Simulation summary

crystal, system, functional, remark, log10 of the reaction rate per free site (s⁻¹) from the gas at 1 Torr and 25 °C, log10 of the reaction rate per free site (s⁻¹) from the gas at 1 Torr and 250 °C, log10 of the reaction rate per free site (s⁻¹) from the gas at 1 Torr and 600 °C, log10 of the kinetic constant in s⁻¹ for the adsorbed molecule passing over the barrier at 25 °C, log10 of the kinetic constant in s⁻¹ for the adsorbed molecule passing over the barrier at 250 °C
Si(111) whose top-layer Si atoms each carry one H, "etch step (*Si)SiF3 + H2O(g) → *SiH + SiF3(OH)(g) (H2O breaking the last Si-Si back bond; once the site has reacted with 2 HF), 1.15 nm² cell", transition-state theory on HSE06-D3(BJ)//r2SCAN+rVV10, r2SCAN+rVV10 missed its lab check on barriers; a lower path may exist, -20.9, -10.9, -5.5, -14.4, -3.6